First-principles data

BeHg2Zn2Se5 (R3m, no. 160) / PET-OMat-S (machine-learned potential) / compression modulus: 51 GPa
BaAuGa (Pnma, no. 62) / PBEsol / D(E) averaged from about 0.4 eV below to about 0.4 eV above EF: 0.555 states/eV per atom
NbS (P-6m2, no. 187), +0.75% strain applied along the [1-100] axis / HSE06 / calculated band gap Eg: 0.00 eV
MnRu2Al3 (P4/mmm, no. 123) / HSE06 / calculated band gap Eg: 0.00 eV
Sn2BiScSe2S3 (Cm, no. 8), (001) plane strained biaxially by +1.2% / OFR2 / electron band mass: 0.23 m_e
CrPt7 (I4/mmm, no. 139) / r²SCAN / D(E) averaged from about 0.2 eV below to about 0.2 eV above EF: 1.313 states/eV per atom / spin polarization around the Fermi energy: 35.74 % / largest local spin magnetic moment μ_spin: 3.126 μ_B
Ta3Mo4 (R3m) / r²SCAN / calculated band gap Eg: 0.00 eV
BiSeBr (P3m1, no. 156) / r2SCAN+rVV10 / cell volume per atom: 31.6 Å³ per atom
NbPt4Se8Te2 (P3m1), +1.6% biaxial strain in the (0001) plane / rMS-RPBEl / calculated band gap Eg: 0.00 eV
Ni3Ga (I4/mmm) / r²SCAN / C13: 192.5 GPa / C33: 230.6 GPa / C44: 129.2 GPa / Poisson's ratio νH in the Hill approximation: 0.346 / speed of sound (longitudinal, polycrystalline): 5.683 km/s / S-wave velocity of the polycrystalline material: 2.758 km/s
CaMg6La (P-6m2) / PBEsol+U (remark: without LO-TO splitting) / highest phonon wavenumber at q = 0 (without LO–TO splitting): 225 cm^-1
Y2TaN3O (Immm, no. 71) / HSE06 / lowest zone-center optical phonon frequency (negative if imaginary): -237.1 cm^-1
CdHg2Zn2S5 (R3m, no. 160), under 4 GPa pressure / HSE06 / electron band mass: 0.15 m_e
C32H30O8S2 (P-1, no. 2), under 2 GPa pressure / HSE06+D3(BJ) / calculated Eg (direct): 1.266 eV
HfZrSiSe6 (P3m1, no. 156) / LAK (remark: doubtful: it includes the strain energy of another functional's geometry) / enthalpy of formation: -0.44 eV atom⁻¹
Pb2Zr3O8 (C2/m) / mBJ / mh* (harmonic average over directions): 0.899 m_e
Ru2Hf2C3 (C2/m, no. 12) / rMS-RPBEl / D(E) averaged from about 0.2 eV below to about 0.2 eV above EF: 0.492 states/eV per atom
CS2 (P4_2/mnm, no. 136), under 2 GPa pressure / HSE06+D3 / calculated band gap Eg: 3.37 eV
InGa2 (I4/mmm), +2% uniaxial strain along [100] / HSE06 (remark: doubtful: differences from other cells or methods may come from unequal k-meshes, smearings or other settings) / cell volume per atom: 21.2 Å³ per atom
W5Se8 (C2/m, no. 12) / PET-MAD-S 1.6 (machine-learned potential) (remark: without LO-TO splitting) / highest phonon wavenumber at q = 0 (without LO–TO splitting): 288 cm^-1
D019 MoCo3 (P63/mmc), -0.5% biaxial strain in the (0001) plane / PBEsol / a: 5.014 Å / c-axis lattice parameter: 4.042 Å / mass density: 10.29 g/cm³ / mean distance to the closest neighbouring atom: 2.453 Å / minimum first-shell coordination distance d_min of Mo: 2.508 Å / d_max from Mo to its first coordination shell: 2.510 Å [experiment: unstrained MoCo3 (D0_19, P63/mmc): a = 5.12, c = 4.11 Å]
Ca3V2O8 (C2/m) / r²SCAN / electron band mass: 2.11 m_e
Cu2PbSnSeTe3 (Ama2) / mBJ / calculated Eg (direct): 0.725 eV
Y3SiN (Pm-3m, no. 221), at the lattice parameters of Y3GeN / HSE06 / D(E) averaged from about 0.2 eV below to about 0.2 eV above EF: 0.445 states/eV per atom